Computed values

Ge vacancy near the SiO2/relaxed Si0.25Ge0.75(001) interface, 2.1 Å into the Si0.25Ge0.75 from interface 2, at a site bonded to 2 Ge + 2 Si | DFT-r2SCAN (remark: one site in one model; the carrier is trapped on other atoms nearby; not converged with the cell's size; the same calculation in HSE06 missed its lab check) | Fermi level position above the Si0.25Ge0.75 VBM where the stable charge state changes between -1 and -2 0.34 eV